First-principles data

NiSnGe (F-43m, No. 216) | r²SCAN | Bader volume averaged over Ni sites: 14.0 Å^3 | Bader volume averaged over Sn sites: 20.2 Å^3 | Bader volume averaged over Ge sites: 19.0 Å^3
K5AgP2 (P63/mmc, No. 194) | r²SCAN+rVV10 | 3p orbital population per K atom (occupied states): 6.0 | band center ε_3p − E_VBM of occupied K states: -14.81 eV | 4d orbital population per Ag atom (occupied states): 9.8 | band center ε_4d − E_VBM of occupied Ag states: -4.28 eV | 3p orbital population per P atom (occupied states): 4.7 | band center ε_3p − E_VBM of occupied P states: -0.84 eV